Computed values

Task: estimate the r²SCAN+rVV10 result for P4/nmm CaHCl(001) on F-43m InAs(100).
Answer: interfacial work of separation 0.20 J/m2, shortest nearest-neighbor distance across the interface 3.05 Å and interfacial dipole -0.41 eV

Task: estimate the r²SCAN+rVV10 result for a film of Ag (111) on Ti-ended PbTiO3 (100) (remark: this method failed a lab check: a work of adhesion's change between two substrates).
Answer: interfacial work of separation 0.81 J/m2, work of adhesion (lesser of the work of separation and twice the metal surface energy) 0.81 J/m2 and contact angle θ 110 deg

Task: estimate the r²SCAN+rVV10 result for P-3m1 Ta2C(0001) on R-3m KPrS2(0001) (remark: this method failed a lab check: work of separation).
Answer: interfacial work of separation 0.31 J/m2

Task: estimate the r²SCAN+rVV10 result for SrIn2O4 (100) covered by PtSe2 (0001) (remark: this method failed a lab check: work of separation).
Answer: interfacial work of separation 0.61 J/m2